{"compound": "TiRuIr2O8", "space_group": "Pmmm", "system": "+2% biaxial strain in the (001) plane", "method": "DFT (PBE)", "cell length a [angstrom]": 3.180, "b [angstrom]": 6.576, "lattice constant c [angstrom]": 6.386, "mass density [g/cm^3]": 8.223, "avg. NN distance rNN [angstrom]": 1.993, "shortest Ru–neighbor distance in the first coordination shell [angstrom]": 2.005}
{"compound": "Nb5HfCN5", "space_group": "No. 99", "method": "AM05", "D(E) averaged from about 0.4 eV below to about 0.4 eV above EF [states/eV per atom]": 0.439}
{"compound": "Cd3SeTe2", "space_group": "No. 164", "system": "at p = 4.5 GPa", "method": "DFT (PBEsol)", "(V − V0)/V0 [%]": -6.078}
{"compound": "AlBiO3", "space_group": "No. 160", "system": "(0001) plane strained biaxially by +3%", "method": "DFT (r2SCAN)", "electron band mass [m_0]": 0.35}
{"compound": "LaCsO2", "space_group": "No. 194", "system": "with the lattice vectors of CsInO2", "method": "DFT (PBEsol)", "electron band mass [m_0]": 0.46}
{"compound": "SnNiPF", "space_group": "P4/mmm", "system": "at 4 GPa", "method": "hybrid DFT (HSE06)", "highest spin magnetic moment among all atomic sites [μB]": 1.012}
{"compound": "As4SeO", "space_group": "No. 7", "system": "at p = 4 GPa", "method": "DFT (LDA)", "volume per atom [A^3/atom]": 17.6}
{"compound": "LiLa", "space_group": "No. 221", "system": "with the lattice vectors of LaMg", "method": "DFT (LDA)", "D(E) averaged from about 0.2 eV below to about 0.2 eV above EF [states/eV per atom]": 1.645, "mean Fermi velocity ⟨vF⟩ [10⁵ m/s]": 3.439}
{"compound": "AlV3", "space_group": "No. 223", "experiment": "a = 4.85 Å (A15)", "method": "DFT (PBEsol)", "mass density [g/cm^3]": 5.563, "avg. NN distance rNN [angstrom]": 2.446, "cell length a [angstrom]": 4.752, "mean distance d_avg of the 14 nearest atoms from the V site [angstrom]": 2.762}
{"compound": "Si3P4", "space_group": "No. 176", "method": "PET-OMat-S (machine-learned potential)", "compression modulus [GPa]": 76}
{"compound": "CaCr2As2O10", "space_group": "Fddd", "method": "PBE+U", "total magnetic moment per atom [μB per atom]": 0.27}
{"compound": "zinc-blende gallium bismuthide", "method": "DFT (r2SCAN)", "D(E) averaged from about 0.2 eV below to about 0.2 eV above EF [states/eV per atom]": 0.062}
{"compound": "TiMoRu2", "space_group": "P4/mmm", "method": "r2SCAN+SOC", "D(E) averaged from about 0.2 eV below to about 0.2 eV above EF [states/eV per atom]": 0.686, "mean Fermi velocity ⟨vF⟩ [10⁵ m/s]": 4.668}
{"compound": "NiPtSi2", "space_group": "No. 26", "system": "(100) plane strained biaxially by -3%", "method": "DFT (PBE)", "volume per atom [A^3/atom]": 13.4}
{"compound": "rock-salt lithium chloride", "space_group": "No. 225", "method": "rSCAN", "hole eff. mass (directional harmonic avg.) [m_0]": 1.172}
{"compound": "HgCd4Mg3S8", "space_group": "No. 6", "method": "HSE06@PBE", "computed band gap [eV]": 2.42}
{"compound": "InPO4", "space_group": "P3121", "system": "+4.5% shear strain between [1-100] and [11-20]", "method": "HSE06@PBE", "computed smallest direct gap [eV]": 5.091}
{"compound": "WSe3", "space_group": "P-421m", "method": "hybrid DFT (HSE06)", "computed band gap [eV]": 0.96}
{"compound": "Si3Sn", "space_group": "P-4m2", "method": "MACE-MPA-0 (machine-learned potential)", "compression modulus [GPa]": 74}
{"compound": "Si4CSn3", "space_group": "No. 6", "system": "uniaxial strain ε = +1.6% along [100]", "method": "DFT (PBEsol)", "volume per atom [A^3/atom]": 21.7}
{"compound": "VFeMg2O6", "space_group": "No. 123", "method": "DFT (PBEsol)", "D(E) averaged from about 0.2 eV below to about 0.2 eV above EF [states/eV per atom]": 0.268, "DOS spin polarization near EF [%]": -56.24, "highest spin magnetic moment among all atomic sites [μB]": 2.059}
{"compound": "γ-lithium aluminate", "system": "(001) plane strained biaxially by -0.8%", "method": "DFT (r2SCAN)", "electron band mass [m_0]": 0.48}
{"compound": "Sn2PbSi5", "space_group": "Cm", "system": "on the lattice of Sn2GeSi5", "method": "DFT (PBE)", "avg. NN distance rNN [angstrom]": 2.441, "mean distance d_avg of the 4 nearest atoms from the Pb site [angstrom]": 2.635}
{"compound": "Mg2SO", "space_group": "No. 123", "method": "GW (G₀W₀@PBE)", "computed band gap [eV]": 4.70}